DFT results

| Crystal | Symmetry | Case | Theory | Remark | Result |
|---|---|---|---|---|---|
| bare (0001)-oriented ruthenium surface | - | O atom (bonded to 3 Ru of the surface) of the adsorbed product of the step RuO4 → RuO3* + O*, coverage 0.99 × 10¹⁴ cm⁻² | PBEsol ΔSCF on r2SCAN+rVV10 geometries | not checked against measurements; the product may have lower forms | O 1s core-electron binding energy shift (ΔCEBE) relative to O bound to Ru in an isolated RuO4 molecule once the adsorbate-free substrate's work function is added -3.64 eV |
| gaseous SiCl2(thf) | - | name: dichloro(tetrahydrofuran)silicon | PBE0-D3(BJ)//ωB97X-D3(BJ) | not checked against measurements | vertical ionization potential 8.21 eV; ionization energy (adiabatic) 7.26 eV; adiabatic electron affinity EA_ad (anion fragments into a weakly bound complex) 0.83 eV; anion VDE (anion is a weakly bound complex of fragments) 1.79 eV |
| Si(111):H with one H on every top-layer Si atom, after uptake of 3.5 HCl per nm² | - | A = 1.15 nm² per surface cell | r2SCAN+rVV10 | a rebuilt layer, which a real surface needn't reach; from a provisional projection | mean H-Si ICOHP for added H bonded to 1 Si -6.06 eV; average H–Si ICOBI of added H atoms coordinated to 1 Si 0.94 |
| inward migration of H at the Al3Ti(110) surface with Al termination | - | H areal density 1.4 nm⁻², from the energetically preferred site in the top 2.15 Å to that 2.15–4.3 Å below the surface | RPBE on rescaled rev-vdW-DF2 geometries | not checked against measurements | overall ΔE‡ (no ZPE correction) 0.18 eV |
| clean Al0.5Ga0.5As (110) facet | - | reaction Ga(CH3)3(g) → Ga(CH3)2* + CH3* (dissociative adsorption; Ga(CH3)2 goes to the As atom and CH3 to the Ga atom) at two bonded surface atoms (bare Ga and bare As), lateral cell area of 1.36 nm² | r2SCAN+rVV10 | one random arrangement of the alloy | ΔE_ZPE of the product state, referenced to the separated reactants 0.06 eV |
| Ni at the Σ3 (111)[1-10] symmetric tilt grain boundary in bcc W | - | interstitial segregant, 2.87 atoms/nm² of boundary | PBEsol+SOC + Landauer transport | the same calculation in r2SCAN missed its lab check on pure metals' clean boundaries; may not be converged | excess specific resistance relative to the clean boundary -0.31 fΩ m²; specific resistance 1.13 fΩ m²; 1 − T̄ (T̄ = mean electron transmission probability) 47.3 %; conductance per area from the Landauer formula 0.4174 ×10¹⁵ S/m² |
| a free-standing (111) film of 3 cation layers cut from brookite (Pbca) TiO2 | - | indexed on a 9.2 × 5.4 × 5.1 Å cell, bare | one-shot HSE06 on r2SCAN+rVV10 orbitals and geometries | not checked against measurements | specific surface energy (mean of both faces) 0.85 J/m² |
| a Ge dangling bond (backed by three Ge) near the interface of SiO2 on Ge(001) | - | 0.7 Å into the Ge from interface 1 | r²SCAN | one site in one model; one charge is only metastable; the same calculation in HSE06 failed its lab check on Si and SiC | 0/-1 CTL with respect to the VBM of Ge -0.25 eV |
| zinc-blende Si0.5Ge0.5 | - | interstitial carbon (C_i), an ordered alloy, charge +1, spin 1/2, about C2v symmetry, nucleus: Si with 4 Ge at 2.39 to 2.40 Å, 9.17 Å from the atom with the most spin, mean of 4 alike | HSE06 | sensitive to the k-mesh | ∫(ρ↑ − ρ↓) dV over the atom's Voronoi cell 0.003 electrons; local p-channel spin population (PAW-sphere projection) 0.001 electrons |
| tetragonal Hf0.5Zr0.5O2 in P42/nmc with La at 12.5% and Si at 6.25% of the cation sites and O vacancies at 3.12% of the O sites for charge neutrality | - | stress-free, Hf13Zr13La4Si2O62 SQS supercell, one configuration | HSE06 | not checked against measurements; the tetragonal cell is distorted, and is tetragonal only on average | mean high-frequency relative permittivity 4.35 |
| gaseous RuMe | - | name: methylruthenium | PBE0-D3(BJ)//ωB97X-D3(BJ) | not checked against measurements; a ground state's spin is unsure | ionization energy (adiabatic) 7.46 eV |
| gas-phase dissociative ionization e⁻ + BMe2(NEt2) → BMe2⁺ + NEt2 + 2 e⁻ | - | - | ωB97M-V//ωB97X-D3(BJ) | not checked against measurements | thermodynamic threshold (T = 0 K) 11.17 eV |
| reaction HCl* + O* → OH* + Cl* on Si-terminated hexagonal MoSi2(10-11) | - | - | rev-vdW-DF2 | not checked against measurements | reaction energy with each species adsorbed separately -1.21 eV |
| gaseous InF3(C2H4)⁻ | - | doublet, anion of: (ethylene)trifluoroindium | ωB97X-D3(BJ) | - | Hirshfeld partial charge on indium 0.61 e; Hirshfeld charge on each F atom -0.44 e; Hirshfeld charge on the C2H4 ligand -0.29 e; Hirshfeld spin on In 0.11; Hirshfeld spin density on each fluorine atom 0.01; Hirshfeld spin population on the ethylene ligand 0.86 |
| thermal ALD of Ir on Ir(111) using IrH(CO)4 and N2O | - | doses: 10 Pa for 2 s then 100 Pa for 10 s, with 5 s purges | a mean-field microkinetic model on rev-vdW-DF2 (worse than guessing on published processes) | this model missed its lab check; the model has no sink for the precursor's carbon, so any that stays limits growth; no sign that the precursor is stable; rests on which adsorbates are assumed to crowd each other; the film may be impure | high-temperature end of the ALD window for a scan from 50 to 400 °C 75 °C |
| monoclinic hafnium oxide | P21/c | chromium-for-hafnium substitution (CrHf), charge +1, spin 1/2, about C1 symmetry, nucleus: Cr with 6 O at 1.64 to 2.22 Å, part of the defect and with the most spin | HSE06 | not checked against measurements | C_Q(⁵³Cr) -29.9 MHz; η 0.27 |
| a-SiO2 (4.1 OH/nm²) | - | reaction O-H* + GaCl3 → O-GaCl2* + HCl, slab cell with a surface area of 1.45 nm² | r2SCAN+rVV10 | one patch of a glass that a learned potential made; the reference surface relaxed to a lower form; the slab has a lower form | H–Cl separation at the saddle point for the bond that forms 1.42 angstrom; Ga–O separation at the saddle point for the bond that forms 1.86 angstrom; d_TS(O–H) of the bond cleaved in the reaction 1.38 angstrom; d_TS(Ga–Cl) of the bond cleaved in the reaction 2.49 angstrom; lower bound on the imaginary frequency of the transition state 120 cm-1; ZPE contribution to the energy of the transition state measured from the separated reactants -0.09 eV |
| SiGe (F-43m) with P on 1.56% of the Si sites (3.7×10²⁰ cm⁻³) | - | ordered alloy, periodic array of neutral dopants, at the undoped r2SCAN lattice, no spin-orbit coupling | TASK on r2SCAN geometries | not checked against measurements | E_F − E_C 0.134 eV |
| gadolinium- and fluorine-doped tetragonal HfO2 (space group P42/nmc) with Gd on 6.25% of the cation sites and F on 3.12% of the anion sites | - | stress-free, Hf30Gd2O62F2 SQS supercell, one configuration | LDA | the same calculation in r2SCAN+rVV10 missed its lab check; the tetragonal cell is distorted, and is tetragonal only on average | mean static dielectric constant at fixed strain 42.1; lowest principal static dielectric constant at constant strain 20.3; intermediate principal static κ at fixed strain 49.0; highest principal static relative permittivity at constant strain 57.1 |
| OSG (SiCOH) with a Si-CH2-Si to Si-O-Si ratio of 1:3 (Si32C16O48H32 cell) | - | reaction Si-O + HF → Si-F + H-O of one molecule with one Si-O bond, one bond chosen as representative, 1.63 Å long, coordination 4 O at the attacked Si and 2 Si at the leaving O, angle at that O 144° | r2SCAN+rVV10 | the glass is a bond-switching model | ZPVE contribution to the reactant-complex energy (w.r.t. the infinitely separated molecule and glass) 0.07 eV; zero-point vibrational energy correction to the reaction energy (isolated molecule and bare glass as reactants) 0.11 eV |
| gaseous Zn(NHtBu)2 | - | name: bis(tert-butylamido)zinc | PBE0-D3(BJ)//ωB97X-D3(BJ) | not checked against measurements | vertical ionization potential 7.52 eV; ionization energy (adiabatic) 7.23 eV |
| one Ni atom on free-standing graphene with a divacancy rebuilt as three pentagons and three heptagons | - | - | r2SCAN+rVV10 | this method missed its lab check | binding energy at the global-minimum site with respect to the free atom, positive if bound 2.23 eV; penetration transition-state energy vs. free atom -0.13 eV; energy of the Ni atom at its global minimum site, bulk Ni as reference 2.62 eV; transition-state energy for passing through the sheet, relative to bulk Ni 4.72 eV; energy of the lowest-energy site referenced to the adatom on the pristine sheet -1.04 eV; energy difference between the penetration transition state and an adatom on the pristine sheet, positive if the transition state is higher 1.07 eV |
| interstitial H near the interface of nitrided SiO2 on 4H-SiC(11-20) | - | 1.5 Å into the amorphous SiO2 from interface 2, bonded to 1 N at charge +1, bonded to 1 Si at charge -1, Fermi level at the VBM of 4H-SiC, against H2 molecules | HSE06 | one site in one model; its depth differs with its charge; not checked against measurements | defect formation energy in charge state +1 -1.45 eV |
| amorphous In-Ga mixed oxide with a molar In-to-Ga ratio of 3:1 | - | O atom (neighbours Ga at 1.82 Å (which has 5 O), In at 2.06 Å (7 O), In at 2.10 Å (6 O)), melt-quench model no. 2, without defects, 1 eV smearing, energy calibration from the experimental ZnO peak position | r2SCAN with half a core hole | not checked against measurements; a learned potential made the glass | peak absorption cross section at the oxygen K edge (1st peak out of 3) 0.73 Mb; maximum cross-section σ_max of O K-edge absorption peak 2 of 3 0.81 Mb; oxygen K-edge X-ray absorption cross section at peak 3 of 3 0.95 Mb |
| monoclinic ZrO2 | P21/c | Si on Zr's site next to a vacancy of O, in its lowest form at each charge | HSE06 | its two charges lie on unlike sites or axes; not checked against measurements | (+2/0) charge transition level above the VBM at -1.5% hydrostatic volume change 4.140 eV; (+2/0) charge transition level above the VBM at +1.5% hydrostatic volume change 4.075 eV; ε(+2/0) − E_VBM at -2% biaxial (001) strain 4.326 eV; ε(+2/0) − E_VBM at +2% biaxial (001) strain 3.977 eV; (+2/0) charge transition level above the VBM at -1% strain under uniaxial stress along [100] 4.128 eV; (+2/0) charge transition level above the VBM at +1% strain under uniaxial stress along [100] 4.073 eV |
| Os | P63/mmc | slip by 1/3[1-100] on (0001) | LDA on r2SCAN geometries | not checked against measurements | unstable stacking fault energy γ_usf with relaxation only normal to the slip plane 1381 mJ/m²; γ-surface energy at the full slip vector, atoms relaxed only perpendicular to the slip plane 806 mJ/m² |
| LuNi2 Laves phase | Fd-3m | r2SCAN structure | r²SCAN | - | ρλ at constant λ 15.4 ×10⁻¹⁶ Ω m² |
| disilicon dinitride oxide | Cmc21 | magnesium-for-silicon substitution (MgSi) | DD-RSH-CAM | this charge state isn't settled | nearest-neighbour distance d_NN of Mg (neighbour: O), charge -1 1.80 angstrom; off-centre displacement of the Mg atom at charge -1 0.27 angstrom; nearest-neighbour distance d_NN of Mg (neighbour: O), charge -2 1.82 angstrom; off-centre displacement of the Mg atom at charge -2 0.15 angstrom |
| Si3N4 film on the Si(001) substrate | - | Si atom (bonded to 4 Si at 2.39 to 2.61 Å; 2.4 Å from the defect's centre; 2.3 Å into the Si from the interface) at a Si vacancy with added 2 H (charge 0; 4.3 Å into the Si from the interface) in a stack | HSE06 | one small model of the interface | q_Si (IAO, ground state) -0.13 e |
| InGaZnO4 (amorphous, low density, 5.24 g/cm³) | - | O atom (bonded to 2 In and 1 Zn; 3.25 Å from the defect) at an O vacancy (charge 0; the missing O was bonded to 2 Ga and 1 Zn; nearest metals Zn at 1.5 Å, Ga at 1.5 Å, Ga at 2.6 Å, In at 3.3 Å and In at 3.8 Å) | HSE06 on r2SCAN geometries | such values missed their lab check; a learned potential made the glass; includes a lasting rearrangement of the glass | ¹⁷O NMR quadrupolar coupling parameter C_Q 3.77 MHz |
| gas-phase dissociative electron attachment e⁻ + Co(allyl)(CO)2 → Co(allyl)(CO)⁻ + CO | - | - | PBE0-D3(BJ)//ωB97X-D3(BJ) | not checked against measurements; the double hybrid and the other functionals disagree | thermodynamic threshold (T = 0 K) 0.59 eV |
| In-Ga-Zn oxide (amorphous, 1:1:4 metal atomic ratio) | - | Zn atom (neighbours O at 1.92, 1.95 and 1.96 Å; nearest metal Ga at 2.70 Å; 1.92 Å from the defect) at an O vacancy (charge +1; the missing O was bonded to 1 In and 2 Zn; nearest metals Zn at 1.8 Å, In at 1.9 Å, Zn at 1.9 Å, Zn at 2.9 Å and In at 3.0 Å) | LAK on r2SCAN geometries | not checked against measurements; a learned potential made the glass; the isotropic part lacks core polarization; this form is never the stable one in HSE06 | isotropic part of the ⁶⁷Zn hyperfine interaction 32.4 MHz; ⁶⁷Zn hyperfine tensor eigenvalue closest to zero 23.3 MHz; intermediate-magnitude principal value of the ⁶⁷Zn hyperfine tensor 27.4 MHz; largest-magnitude ⁶⁷Zn A-tensor principal component 46.5 MHz |